First-principles data

According to r2SCAN on r2SCAN+rVV10 geometries, an O atom (in ClH2HfO2; bonded to H and Hf; one of 2 alike) of the adsorbed product of the step O-HfCl2(OH)* + H2O → O-HfCl(OH)2* + HCl (earlier: HfCl4 binds at O-H and loses Cl as HCl, then H2O replaces the grafted group's Cl with OH, releasing HCl) on α-cristobalite SiO2(101) surface with 4.9 single silanol groups per nm² (adsorbate coverage of 0.61 per nm²) (remark: the product may have lower forms) has a net Bader charge of the oxygen atom in the ground state of -1.27 e, a QTAIM charge of O in the presence of the core hole, including the hole's charge of -0.75 e, a ΔN_Bader of the adsorbate (core-hole state minus ground state, overestimates charge transfer) of 0.16 and a highest minus lowest initial-state O 1s core-level shift (CLS) among like atoms of 0.15 eV.